First-principles data

Calculations on a gallium dopant on a silicon site (GaSi) in hafnium(IV) silicate in F-43m, no. 216 (substitution level 1/4) with r2SCAN (remark: doubtful: it includes the strain energy of another functional's geometry) yield an energy of substitution of 6.40 eV.
With PBE, we obtain for V substituting for Ti in HfTiH4 in R-3m (1 in 4) an energy of substitution of 1.16 eV.
Calculations on Ge substituting for Al (site 2 of 2) in InGaAl2N4 in Pm (1 in 8) with RPBE (remark: doubtful: it includes the strain energy of another functional's geometry) yield an energy of substitution of 3.93 eV.
Calculations on a rhenium dopant on a niobium site (ReNb) (site 2 of 3) in WNb3 in Pmmm, no. 47 (-0.8% (100) biaxial strain ({110} of the parent cubic lattice), 1 out of 24 replaced) with PET-OMat-S (machine-learned potential) yield an energy of substitution of -0.78 eV.
Calculations on a zinc dopant on a gallium site (ZnGa) (site 1 of 2) in Ga2Al3As4Sb in Cm, no. 8 (substitution level 1/6) with LAK (remark: doubtful: it includes the strain energy of another functional's geometry) yield an energy of substitution of 0.66 eV.
With PET-OMat-S (machine-learned potential), we obtain for an antimony dopant on a tellurium site (SbTe) (site 2 of 3) in Ga4Te3Se in P3m1, no. 156 (substitution level 1/12) (remark: doubtful: it includes the strain energy of another functional's geometry) an energy of substitution of 1.18 eV.
Calculations on a bromine dopant on a chlorine site (BrCl) in alpha-beryllium dichloride in Ibam, no. 72 (substitution level 1/20) with PET-OMat-S+D3(BJ) (machine-learned potential) yield an energy of substitution of 0.63 eV.
Calculations on a carbon dopant on a nitrogen site (CN) (next to 3 Nb and 3 Zr) in HfZr2NbN4 in P-6m2, no. 187 (substitution level 1/16) with PBE (remark: doubtful: it includes the strain energy of another functional's geometry) yield an energy of substitution of 1.30 eV.
Calculations on a zirconium dopant on a hafnium site (ZrHf) in a sheet of HfTiSe4 (substitution level 1/6) with r2SCAN yield an energy of substitution of -0.05 eV.
With PET-MAD-S 1.6 (machine-learned potential), we obtain for a nitrogen dopant on a sulfur site (NS) in wurtzite zinc monosulfide in P63mc, no. 186 (substitution level 1/18) an energy of substitution of 3.07 eV.
Calculations on an antimony dopant on a lead site (SbPb) in cubic Laves phase Au2Pb (substitution level 1/8) with PET-MAD-S 1.6 (machine-learned potential) yield an energy of substitution of 0.52 eV.
With r2SCAN, we obtain for a gallium dopant on a copper site (GaCu) in Sn3CuO4 in P4mm, no. 99 (substitution level 1/4) (remark: doubtful: it includes the strain energy of another functional's geometry) an energy of substitution of -1.62 eV.
With MACE-MPA-0 (machine-learned potential), we obtain for Zn substituting for Ni in CuAl2-type Ta2Ni in I4/mcm (1 in 8) an energy of substitution of 0.94 eV.
Calculations on a barium dopant on a lanthanum site (BaLa) in alpha-lanthanum carbide (substitution level 1/8) with r2SCAN (remark: doubtful: it includes the strain energy of another functional's geometry) yield an energy of substitution of 1.46 eV.
Calculations on a bismuth dopant on a germanium site (BiGe) (site 1 of 3) in Ge3Si5 in P1, no. 1 (substitution level 1/12) with PET-OMAD-S (machine-learned potential) yield an energy of substitution of 1.38 eV.
With AM05, we obtain for a lead dopant on an indium site (PbIn) in GaInN2 in P3m1, no. 156 (substitution level 1/9) (remark: doubtful: it includes the strain energy of another functional's geometry) an energy of substitution of 2.23 eV.
With LDA, we obtain for a chlorine dopant on an oxygen site (ClO) (3-fold site) in gamma-HMnO2 (substitution level 1/16) (remark: doubtful: it includes the strain energy of another functional's geometry) an energy of substitution of 3.63 eV.
With WC, we obtain for a sulfur dopant on a phosphorus site (SP) in BaCa2PAs in P4mm, no. 99 (substitution level 1/6) (remark: doubtful: it includes the strain energy of another functional's geometry) an energy of substitution of -1.15 eV.
Calculations on a cadmium dopant on a gallium site (CdGa) in Ge2SbGaTe5 in P3m1, no. 156 (substitution level 1/4) with PET-OMat-S (machine-learned potential) (remark: doubtful: it includes the strain energy of another functional's geometry) yield an energy of substitution of -0.08 eV.
Calculations on As substituting for Ge in Si7Ge in P-43m (1 in 4) with PW91 yield an energy of substitution of 0.43 eV.
With PET-OMAD-S (machine-learned potential), we obtain for Bi substituting for Sb in Ag3Pb3AuSb in Pmm2 (1 in 4) an energy of substitution of -0.05 eV.
With r2SCAN, we obtain for a nickel dopant on a platinum site (NiPt) in half-Heusler ScPtSb (substitution level 1/8) an energy of substitution of 1.11 eV.
Calculations on a substitutional silicon atom (SiGe) in simple cubic germanium (substitution level 1/32) with BLYP (remark: doubtful: it includes the strain energy of another functional's geometry) yield an energy of substitution of 0.69 eV.
Calculations on a phosphorus dopant on a nitrogen site (PN) in Zr3CN in R3c, no. 161 (substitution level 1/6) with MACE-MPA-0 (machine-learned potential) yield an energy of substitution of 1.57 eV.
Calculations on a zinc dopant on a copper site (ZnCu) in AgCuAl6 in Pmmm, no. 47 (substitution level 1/4) with vdW-DF (remark: doubtful: it includes the strain energy of another functional's geometry) yield an energy of substitution of 0.18 eV.
With PBEsol, we obtain for a platinum dopant on a palladium site (PtPd) (12-fold site) in Pd5InAs in P4/mmm, no. 123 (substitution level 1/20) an energy of substitution of 0.16 eV.
Calculations on a strontium dopant on a potassium site (SrK) in K2Na3Br5 in I4/mmm, no. 139 (substitution level 1/10) with PBE (remark: doubtful: it includes the strain energy of another functional's geometry) yield an energy of substitution of 0.77 eV.
Calculations on an antimony dopant on a germanium site (SbGe) (site 3 of 3) in SnSi5Ge6 in P31m, no. 157 (substitution level 1/18) with PET-MAD-S 1.6 (machine-learned potential) yield an energy of substitution of 0.54 eV.
Calculations on an antimony dopant on an arsenic site (SbAs) (next to 2 Al and 2 Ga) in Ga2AlAs3 in P2, no. 3 (substitution level 1/12) with PET-OMAD-S (machine-learned potential) yield an energy of substitution of 0.67 eV.
Calculations on P substituting for Se in YSe in I4/mmm (under -2.4% of biaxial strain in the (001) plane, 1 in 16) with PBEsol yield an energy of substitution of -0.22 eV.
With PBE, we obtain for a sulfur dopant on a selenium site (SSe) in PdTeSe in P3m1, no. 156 (substitution level 1/9) an energy of substitution of 0.17 eV.
Calculations on a niobium dopant on a tungsten site (NbW) in Na2SnWO6 in R-3, no. 148 (substitution level 1/4) with PBE (remark: doubtful: it includes the strain energy of another functional's geometry) yield an energy of substitution of 0.23 eV.